Ca3GaSn3 (space group C2/m) | r2SCAN meta-GGA | mean atomic volume: 27.9 Å³ per atom
monoclinic SrGeMoO5 (space group C2/c) | r²SCAN+U | mean atoms-in-molecules (AIM) charge on Sr: 1.67 e | mean atoms-in-molecules (AIM) charge on Ge: 2.45 e | mean atoms-in-molecules (AIM) charge on Mo: 2.39 e | mean atoms-in-molecules (AIM) charge on O: -1.30 e